Computed values

Calculations on AuYO₂ in P6₃/mmc (+1% biaxial strain in the (0001) plane) with DFT-PBEsol yield a lowest zone-centre optic mode frequency (negative when imaginary) of 22.77 1/cm, a direction-averaged optical dielectric constant of 5.621, a n_avg (long-wavelength limit, mean over directions) of 2.371 and a double refraction (n_e − n_o) of -0.126.
With r²SCAN+SOC, we obtain for AlTa2W5 in Pm a N(E) within ~0.2 eV of E_F of 0.496 states/eV per atom.
Calculations on Zn₃AuPt₄ in I4/mmm with SevenNet-l3i5 (machine-learned potential) yield a volume per atom of 15.2 Å³ per atom.
With DFT-r2SCAN, we obtain for BaPbSe3 in I4/mcm a volume per atom of 33.4 Å³ per atom.
Calculations on Hg₄Au in I4/mmm with DFT-HSE06 yield a calculated energy band gap of 0.00 eV.
Calculations on VPtHfS₆ in P312 with v2-sregTM yield a magnetic moment of 0.11 μB/atom.
Calculations on Al₂CuCo in Imm2 with optB88-vdW yield a N(E) within ~0.2 eV of E_F of 0.444 states/eV per atom and a ⟨v_F⟩ of 4.413 10⁵ m/s.
Calculations on AlPtCoTi in P4₂22 with MACE-MPA-0 (machine-learned potential) yield a volume per atom of 14.0 Å³ per atom.
With r²SCAN+D3(BJ), we obtain for Bi₂Sb₂STe₅ in R3m a formation energy per atom of -0.22 eV/atom.
With LDA (VWN), we obtain for CoPbBaGe₂ in I4mm a N(E) within ~0.2 eV of E_F of 0.574 states/eV per atom.
Calculations on Ni2In in Cmcm with DFT (LDA) (remark: doubtful: it includes the strain energy of another functional's geometry) yield a formation energy per atom of -0.03 eV/atom.
With HSE12s, we obtain for CoMn₄Hf₅ in P4/mmm (on the lattice of Hf5Ru4Co) a calculated energy band gap of 0.00 eV.
With MS1, we obtain for SnThS₃ in P2₁/m a volume per atom of 25.4 Å³ per atom.
Calculations on Ga6AlP6As in R3m (at 1 GPa) with DFT-HSE06 yield an a-axis lattice constant of 3.870 Å, a unit-cell edge length c of 66.36 Å, a crystal density of 4.086 g/cm3, an avg. NN distance r_NN of 2.363 Å, a shortest P–neighbor distance in the first coordination shell of 2.354 Å and a maximum distance from P to its first-shell neighbors of 2.366 Å.
Calculations on Cu2GeSe3 in Cm with MACE-MPA-0 (machine-learned potential) (remark: without LO-TO splitting) yield an ω_max(Γ) of 241 1/cm.
Calculations on C₃H₆NSb in C2/c with rVV10 (remark: without LO-TO splitting) yield an ω_max(Γ) of 3091 1/cm.
Calculations on FePdNi in Ama2 with DFT-r2SCAN yield a magnetic moment of 1.35 μB/atom.
With DFT-r2SCAN, we obtain for Pb₆S₂SeTe₃ in C2/m a formation energy per atom of -0.58 eV/atom.
With DFT-r2SCAN, we obtain for Sn₄AuK₃ in Pmmn (at 3 GPa) a volume per atom of 31.8 Å³ per atom.
With BEEF-vdW, we obtain for Ga₅CoSc in P4/mmm a formation energy per atom of -0.42 eV/atom.
With DFT-r2SCAN, we obtain for UO3 in P212121 (+3.6% shear strain between [100] and [010]) (remark: doubtful: two programs disagree under PBEsol) an avg. NN distance r_NN of 1.933 Å, a shortest U–neighbor distance in the first coordination shell of 1.836 Å and a maximum distance from U to its first-shell neighbors of 1.870 Å.
Calculations on H₄Hg₂N₂BrCl in Pmm2 (-1.2% biaxial strain in the (001) plane) with DD-r²SCANH yield a calculated energy band gap of 4.49 eV.
With DFT-r2SCAN, we obtain for YbCl2 in Pnnm (remark: 4f levels left out) a Voigt–Reuss–Hill shear modulus of 16.32 GPa, a Young's modulus E in the Hill approximation of 41.22 GPa, a Poisson's ratio ν_H in the Hill approximation of 0.263, a polycrystalline longitudinal elastic wave velocity v_l of 3.160 km s⁻¹ and a transverse wave speed c_T in a polycrystalline solid of 1.793 km s⁻¹.
Calculations on α-Ta2C in P-3m1 (+3.38% shear strain between [1-100] and [0001]) with DFT-r2SCAN yield an avg. NN distance r_NN of 2.186 Å, a shortest Ta–neighbor distance in the first coordination shell of 2.186 Å and a maximum distance from Ta to its first-shell neighbors of 2.202 Å.